First-principles data

Crystal & Space group & Theory & Remark & Highest optical phonon frequency at Γ [1/cm] \\
\hline
sodium aluminum tetrafluoride (NaAlF₄) & Cmcm & r2SCAN+rVV10 & without LO-TO splitting & 695 \\
MgS₂Sb₂Se₂ & P6₃mc & r2SCAN+rVV10 & without LO-TO splitting & 324 \\
TcP & F-43m & HSE06+D3 & without LO-TO splitting & 433 \\
Al₂B₂O₇Sr & P-6 & r2SCAN & without LO-TO splitting & 1290 \\
Li2LaAlSe4 & I-42m & r2SCAN & without LO-TO splitting & 366 \\